Crystal & Space group & Case & Theory & Remark & Result & experimental value \\
\hline
orthorhombic KPdSn$_2$ & No. 63 & - & DFT (r2SCAN) & - & formation energy -0.42 eV per atom & - \\
Zr2BeSi & P21/m & - & DFT (r2SCAN) & - & theoretical density 5.35 g/cm^3; E$_{hull}$ (compound itself excluded from the hull) -3 meV/atom; cohesive energy per atom 5.65 eV per atom; DOS(E$_F$) 0.59 per eV per atom & - \\
monoclinic Ca$_7$Mg$_{24}$CrO$_{32}$ & No. 12 & - & r²SCAN0 & the magnetic order is undecided & magnetic moment 0.06 μB per atom & - \\
triclinic Sr$_8$Pa$_3$IrF$_{44}$ & No. 1 & - & DFT (r2SCAN) & - & V/N 15.7 Å^3/atom & - \\
orthorhombic ordered Ta$_{0.5}$Nb$_{0.5}$WS$_4$ & No. 25 & - & r²SCAN+D4 & - & modulus of rigidity 33 GPa; Young's modulus E 83 GPa & - \\
tetragonal YVO$_4$ & No. 141 & - & hybrid DFT (HSE06) & - & formation energy -3.15 eV per atom & - \\
monoclinic Hg$_2$CdSe$_2$S & No. 8 & - & r²SCAN+rVV10 & - & V/N 27.6 Å^3/atom & - \\
monoclinic ZrNbTe$_4$ (100) & No. 12 & - & DFT (r2SCAN) & - & r2SCAN-calculated energy of nondissociative adsorption of H$_2$O -0.09 eV & - \\
δ′-Ti$_2$N & - & - & DFT (r2SCAN) & - & theoretical density 4.83 g/cm^3; E$_{hull}$ (compound itself excluded from the hull) 16 meV/atom; cohesive energy per atom 6.16 eV per atom; DOS(E$_F$) 0.41 per eV per atom & Ti2N (P42/mnm): density = 4.91 g/cm³ (X-ray density) \\
tetragonal ordered Hf$_{0.5}$Zr$_{0.5}$C & No. 123 & neutral carbon-site vacancy (V$_{\mathrm{C}}$) & DFT (r2SCAN) & - & vacancy-induced Δμ$_{tot}$ 0.00 μ_B & - \\
hexagonal ThAu$_2$ (10$\bar{1}$2) & No. 191 & - & r²SCAN+rVV10 & - & E$_{surf}$ 1.50 J m-2 & - \\
rhombohedral CdGaSbSe & No. 160 & carriers: holes & HSE06 with spin-orbit coupling where it matters, averaged at 300 K, over all directions & - & avg. m$_h$* at the HSE06 level 0.17 mₑ & - \\
Sr2InGe3 & Pnma & - & DFT (r2SCAN) & - & V/N 27.1 Å^3/atom & - \\
orthorhombic Y$_5$Ge$_6$ & No. 65 & - & DFT (r2SCAN) & - & formation energy -0.86 eV per atom & - \\
tetragonal TbScGe & No. 139 & - & DFT (r2SCAN) & 4f moments left out & magnetic moment 0.30 μB per atom & - \\
orthorhombic CaTi$_2$SnO$_6$ & No. 38 & - & DFT (r2SCAN) & - & theoretical density 4.54 g/cm^3; E$_{hull}$ (compound itself excluded from the hull) 39 meV/atom; cohesive energy per atom 6.14 eV per atom & - \\